ferroelectric orthorhombic HfO2, complex formed by a substitutional zirconium impurity at the hafnium site and a substitutional fluorine impurity at the oxygen site, global-minimum configuration found for each charge state by hybrid DFT (HSE06) (remark: not checked against measurements) => min eig(P_ij), elastic dipole tensor, q = +1, E_F − E_VBM = 0 (positive for expansion) -2.4 eV, elastic dipole P_mid (intermediate eigenvalue, positive for outward expansion of the crystal), charge +1, E_F = VBM 2.4 eV, maximum principal elastic dipole, charge +1, E_F − E_VBM = 0 (positive for expansion) 4.1 eV
4H-SiC, complex formed by a substitutional chlorine impurity at the carbon site and antisite carbon on the silicon sublattice, global-minimum configuration found for each charge state by DD-r2SCAN (remark: not checked against measurements) => min eig(P_ij), elastic dipole tensor, q = +1, E_F − E_VBM = 0 (positive for expansion) -6.3 eV, elastic dipole P_mid (intermediate eigenvalue, positive for outward expansion of the crystal), charge +1, E_F = VBM -1.2 eV, maximum principal elastic dipole, charge +1, E_F − E_VBM = 0 (positive for expansion) 14.3 eV
sapphire (Al2O3), complex formed by a substitutional zinc impurity at the aluminum site and a substitutional calcium impurity at the aluminum site, global-minimum configuration found for each charge state by DFT (r2SCAN) (remark: the pair may not be bound; not checked against measurements) => min eig(P_ij), elastic dipole tensor, q = -2, E_F − E_VBM = 0 (positive for expansion) 16.0 eV, elastic dipole P_mid (intermediate eigenvalue, positive for outward expansion of the crystal), charge -2, E_F = VBM 37.5 eV, maximum principal elastic dipole, charge -2, E_F − E_VBM = 0 (positive for expansion) 41.4 eV